First-principles data

- elementary step SiClI3* → SiI3* + Cl* on the Ni-terminated (100) surface of δ-Ni2Si (axes b < a < c): rev-vdW-DF2 (remark: DFT didn't follow the whole path) Cl-Si distance in the transition state (breaking bond) 2.06 Å, magnitude of the transition state's imaginary frequency (rigid slab) 8 cm-1, net Bader charge on the adsorbate in the transition state 0.07 e, zero-point correction to the forward barrier 0.00 eV
- the reaction SiCl2* → SiCl* + Cl* on Co/Si-terminated CoSi(100): rev-vdW-DF2 (remark: the saddle has no imaginary mode on a rigid slab) Cl-Si distance in the transition state (breaking bond) 3.58 Å, net Bader charge on the adsorbate in the transition state -0.40 e, zero-point correction to the forward barrier 0.00 eV
- reaction cyclo[CH(SiCl2)CHCHCHCH]* → cyclo[CH(SiCl)CHCHCHCH]* + Cl* on Si-terminated hexagonal MoSi2(10-11): rev-vdW-DF2 Cl-Si distance in the transition state (breaking bond) 2.55 Å, magnitude of the transition state's imaginary frequency (rigid slab) 86 cm-1, net Bader charge on the adsorbate in the transition state -1.58 e, zero-point correction to the forward barrier -0.02 eV
- the reaction SiCl2* → SiCl* + Cl* on Si-terminated Mo3Si(110): rev-vdW-DF2 Cl-Si distance in the transition state (breaking bond) 2.25 Å, magnitude of the transition state's imaginary frequency (rigid slab) 22 cm-1, net Bader charge on the adsorbate in the transition state -0.45 e, zero-point correction to the forward barrier -0.01 eV
- the reaction SiBr2Cl* → SiBr2* + Cl* on Si-terminated C49-TiSi2(021) (axes a < c < b): rev-vdW-DF2 (remark: the saddle has no imaginary mode on a rigid slab; the barrier may be too low, as DFT didn't follow the whole path) Cl-Si distance in the transition state (breaking bond) 2.88 Å, net Bader charge on the adsorbate in the transition state -0.75 e, zero-point correction to the forward barrier -0.03 eV
- CoSi2(110), Co/Si-terminated: cyclo[CH(SiCl)CHCHCHCH]* → cyclo[CH(Si)CHCHCHCH]* + Cl*: rev-vdW-DF2 Cl-Si distance in the transition state (breaking bond) 2.77 Å, magnitude of the transition state's imaginary frequency (rigid slab) 68 cm-1, net Bader charge on the adsorbate in the transition state -0.29 e, zero-point correction to the forward barrier -0.04 eV
- reaction cyclo[CH(SiCl)CHCHCHCH]* → cyclo[CH(Si)CHCHCHCH]* + Cl* on Ni/Si-terminated NiSi(010) (axes b < a < c): rev-vdW-DF2 Cl-Si distance in the transition state (breaking bond) 2.49 Å, magnitude of the transition state's imaginary frequency (rigid slab) 111 cm-1, net Bader charge on the adsorbate in the transition state -1.41 e, zero-point correction to the forward barrier -0.03 eV